Simulation summary

| Formula | Symmetry | Case | Theory | Result |
|---|---|---|---|---|
| cubic ScRu₃B | Pm3̄m, No. 221 | - | GGA-PBE | density 8.52 g/cm³; energy above competing phases 152 meV/atom; cohesive energy 6.43 eV/atom; states at Fermi level 1.52 per eV per atom |
| BePdF6 | P1 | - | r2SCAN+rVV10 | density 4.33 g/cm³; cohesive energy 3.88 eV/atom |
| trigonal ordered Rb₁.₅Li₀.₅BeF₄ | P3̄m1, No. 164 | gap: HSE06 | the Bethe-Salpeter equation (on r2SCAN's bands, from HSE06's gap) | photon energy of the first bright exciton (counted from HSE06's gap) 7.53 eV |
| tetragonal Si(OH)₄ | I4̄, No. 82 | - | r2SCAN+rVV10 | density 1.81 g/cm³; cohesive energy 4.52 eV/atom |
| orthorhombic Y₂Hf₂O₇ (yttrium hafnate) | Cmmm, No. 65 | - | HSE | energy of formation -3.5 eV per atom |
| tetragonal CeB₃ | P4/mbm, No. 127 | - | GGA-PBE | density 5.86 g/cm³; energy above competing phases 200 meV/atom; cohesive energy 6.17 eV/atom; states at Fermi level 0.74 per eV per atom |
| hexagonal LuRu₃B₂ | P6/mmm, No. 191 | - | r²SCAN | shear modulus 114 GPa; Young's modulus 295 GPa |
| BrCl | Cmcm | - | rev-vdW-DF2 | volume 29 Å³ per atom |
| monoclinic NH₄FeS₂ | C2/m, No. 12 | - | r2SCAN+rVV10 | density 2.33 g/cm³; energy above competing phases -40 meV/atom; cohesive energy 3.63 eV/atom |
| tetragonal MgRh₂O₆ | P4₂/mnm, No. 136 | - | r²SCAN | energy of formation -1.2 eV per atom |
| cubic Mo₃Mn₂GeN | Fd3̄m, No. 227 | - | LDA | volume 12 Å³ per atom |
| tetragonal EuRh₂Be₂ | I4/mmm, No. 139 | - | r²SCAN | bulk modulus 65 GPa |
| NaLi2AlF6 | Pna21 | - | DD-r2SCANH | theoretical band gap 14.3 eV |
| orthorhombic RbSn₃As₃ | Pnma, No. 62 | - | r2SCAN+rVV10 | energy of formation -0.3 eV per atom |
| monoclinic BaFe₂SeS₃ | Cm, No. 8 | - | r2SCAN linear response | magnon bandwidth by linear response 252 meV; Curie-Weiss temperature by linear response -2378 K; magnon speed by linear response 108.6 km/s; mean-field Néel temperature by linear response 2086 K |
| tetragonal CsHgF | P4/nmm, No. 129 | - | r2SCAN+rVV10 | volume 28 Å³ per atom |